DFT results

HfSi (space group Pnma) | r2SCAN + defect scattering theory (remark: not checked against measurements; this defect holds the excess only above a site fraction of about 3e-08 at 400 °C; only the initial slope, as a whole at.% may add far less; spin-orbit coupling would change it) | dilute-limit residual resistivity increase per at.% of excess Si, off-stoichiometry accommodated by Si antisites on the Hf sublattice 52.7 μΩ-cm